Simulation summary

formula & space group & case & lab value & functional & calculated band gap [eV] \\
\hline
Ru$_{3}$WNb$_{2}$Ti$_{2}$ & P4mm, #99 & P4mm atomic arrangement with 17% mixed pairs & - & HSE06 & 0.0 \\
Pt$_{4}$Sc$_{5}$Si & P4/mmm, #123 & - & - & HSE06 & 0.0 \\
HgCaGe & P6$_{3}$/mmc, #194 & - & - & HSE06 & 0.0 \\
Bi$_{2}$Na$_{2}$O$_{2}$SSe & Cm, #8 & - & - & M06-SX & 2.3 \\
WYN$_{3}$ & C2/m, #12 & - & - & LC-ωPBE & 6.6 \\
SiTe2 & P21/c & - & - & vdW-DF2 & 0.7 \\
ZrTe$_{3}$ & P4/nmm, #129 & - & ZrTe3 (monoclinic, P21/m): band gap = 0 eV (a metal, no gap) & LDA & 0.0 \\
Ge$_{2}$SnSSe$_{2}$ & Imm2, #44 & - & - & LDA & 0.0 \\
CdRb$_{2}$CsF$_{5}$ & Immm, #71 & biaxially strained by -2.25% in the (100) plane & - & HSE06 & 6.4 \\
CaAs & P-62m & -1% uniaxial strain along [0001] & - & HSE06 & 0.4 \\
Mg$_{3}$Zn$_{2}$S$_{4}$Se & R3m, #160 & - & - & HSE06 & 3.2 \\
CuMg$_{2}$As$_{2}$O$_{8}$ & P$\bar{1}$, #2 & - & - & HSE06 & 4.1 \\